Calculated properties

- ScInSe3 (space group Cmc21): r²SCAN+rVV10 effective mass of electrons 0.50 mₑ
- Ge4TeSe3 (space group Pmn21, No. 31): r²SCAN+rVV10 effective mass of electrons 0.41 mₑ
- SrCaMnS3 (space group Pnma, No. 62): r2SCAN effective mass of electrons 0.86 mₑ
- BaEu2Ti2O7 (space group I4/mmm, No. 139): r2SCAN effective mass of electrons 2.50 mₑ
- Ca3SF3 (space group R-3): r2SCAN effective mass of electrons 1.90 mₑ
- RbTcF5 (space group C2/c, No. 15): r2SCAN effective mass of electrons 1.70 mₑ
- Cs2PaUS6 (space group Fm-3m, No. 225): r²SCAN+rVV10 effective mass of electrons 2.80 mₑ
- BiOF (space group R-3m): r2SCAN effective mass of electrons 0.56 mₑ
- BiMgSc2O6 (space group R3, No. 146): r2SCAN effective mass of electrons 6.20 mₑ
- Zn2NiTeO6 (space group C2/c, No. 15): r²SCAN+U effective mass of electrons 0.27 mₑ
- FeInIrO6 (space group P-31c, No. 163): r²SCAN+U effective mass of electrons 1.20 mₑ
- CoMn2SiO4 (space group Cm): r²SCAN+U effective mass of electrons 0.93 mₑ
- BaAgSbSe3 (space group P21/m): r²SCAN+rVV10 effective mass of electrons 0.32 mₑ
- C4H9N (space group P21/c): r²SCAN+rVV10 effective mass of electrons 1.20 mₑ
- CuC10N2H6I4Cl2 (space group P-1, No. 2): r²SCAN+rVV10 effective mass of electrons 8.30 mₑ
- RbNaBeCl4 (space group P21/m, No. 11): r²SCAN+rVV10 effective mass of electrons 0.43 mₑ
- Cu4P3Se4 (space group P-1, No. 2): r2SCAN effective mass of electrons 0.55 mₑ
- SrSe (space group P63/mmc): r²SCAN+rVV10 effective mass of electrons 0.46 mₑ
- C18H14N4O2 (space group P-1): r²SCAN+rVV10 effective mass of electrons 1.30 mₑ
- Li2PbSiSe3S (space group Cm, No. 8): r2SCAN effective mass of electrons 0.46 mₑ
- AlCl4 (space group P-1, No. 2): r²SCAN+rVV10 effective mass of electrons 30.00 mₑ
- Li3Zn(CO3)(PO4) (space group P21, No. 4): r2SCAN effective mass of electrons 0.64 mₑ
- CaIn2Te4 (space group Cccm, No. 66): r²SCAN+rVV10 effective mass of electrons 0.31 mₑ
- Li2C2O2N8·4H2O (space group P-1, No. 2): r²SCAN+rVV10 effective mass of electrons 5.20 mₑ
- Ac2ONBr (space group I-4m2, No. 119): r²SCAN+rVV10 effective mass of electrons 0.43 mₑ
- Sr3DyRhO6 (space group R-3c, No. 167): r2SCAN effective mass of electrons 5.10 mₑ
- C19H16N2OS (space group P1, No. 1): r²SCAN+rVV10 effective mass of electrons 4.00 mₑ
- Ba2LuWO6 (space group R-3m): r²SCAN+U effective mass of electrons 0.94 mₑ
- C8H8HoNO9 (space group P-1, No. 2): r²SCAN+rVV10 effective mass of electrons 4.00 mₑ
- NpSe4Br6 (space group P-1, No. 2): r²SCAN+rVV10 effective mass of electrons 1.30 mₑ
- Y7FeCl12 (space group R-3, No. 148): r²SCAN+rVV10 effective mass of electrons 10.00 mₑ
- PbHgCl4 (space group C2/c): r²SCAN+rVV10 effective mass of electrons 0.80 mₑ